{"compound": "P3NO9", "space_group": "Cc", "method": "GW (G0W0@r2SCAN)", "computed band gap [eV]": 5.50}
{"compound": "RbLiCl2", "space_group": "Cmcm", "method": "r2SCAN0", "computed band gap [eV]": 7.65}
{"compound": "Sc2Ti3IrO12", "space_group": "P2", "method": "r2SCAN+U", "computed band gap [eV]": 0.62}
{"compound": "MgSe", "space_group": "I4/mcm", "method": "DFT-HSE06", "computed band gap [eV]": 2.95, "measured": "MgSe (zincblende, F-43m): band gap = 4.0 eV"}
{"compound": "WRh3As5", "space_group": "P2_1", "method": "r2SCAN+rVV10", "computed band gap [eV]": 0.00}
{"compound": "Cu5Te2F", "space_group": "P-3m1", "method": "r2SCAN+rVV10", "computed band gap [eV]": 0.15}
{"compound": "V3Si2O7", "space_group": "C2/m", "method": "r2SCAN+U", "computed band gap [eV]": 2.37}
{"compound": "Sr3P2", "space_group": "I4_1/amd", "system": "NM calculation", "method": "DFT-r2SCAN", "computed band gap [eV]": 0.00}
{"compound": "Ta2MoN5", "space_group": "C2/m", "method": "DFT-r2SCAN", "computed band gap [eV]": 0.00}
{"compound": "La6O8(O2)", "space_group": "C2/m", "method": "DFT-r2SCAN", "computed band gap [eV]": 3.60}
{"compound": "BiPa2S6", "space_group": "P-1", "method": "HSE06 with spin-orbit coupling", "computed band gap [eV]": 0.79}
{"compound": "K3PbTi2(CN2)6", "space_group": "R3", "method": "DFT-r2SCAN", "computed band gap [eV]": 0.00}
{"compound": "TiV2S7", "space_group": "P-1", "method": "HSE06+D3", "computed band gap [eV]": 0.51}
{"compound": "CoMn2O5(OH)", "space_group": "Pmn2_1", "method": "DFT-HSE06", "computed band gap [eV]": 2.53}
{"compound": "Mo2O3", "space_group": "Ia-3", "method": "r2SCAN+U", "computed band gap [eV]": 2.43}
{"compound": "Ca2Cu3Mn3Tc8O24", "space_group": "Pm-3", "method": "DFT-HSE06", "computed band gap [eV]": 1.62}
{"compound": "InVO4", "space_group": "P-1", "method": "DFT-r2SCAN", "computed band gap [eV]": 2.46}
{"compound": "Heusler Fe2TiGa", "method": "r2SCAN+rVV10", "computed band gap [eV]": 0.00}
{"compound": "Cs2GeSi", "space_group": "Ibca", "method": "DFT-HSE06", "computed band gap [eV]": 1.62}
{"compound": "W2O5Br2", "space_group": "C2/m", "method": "r2SCANh", "computed band gap [eV]": 2.41}
{"compound": "CuSiO", "space_group": "P1", "method": "DFT-r2SCAN", "computed band gap [eV]": 0.00}
{"compound": "Fe2SiO3Se", "space_group": "Pbam", "method": "r2SCAN+rVV10", "computed band gap [eV]": 0.98}
{"compound": "CaYFe4Si4", "space_group": "P4/mmm", "method": "DFT-PBEsol", "computed band gap [eV]": 0.00}
{"compound": "Sr6CoRuSi", "space_group": "Cmcm", "method": "DFT-r2SCAN", "computed band gap [eV]": 0.00}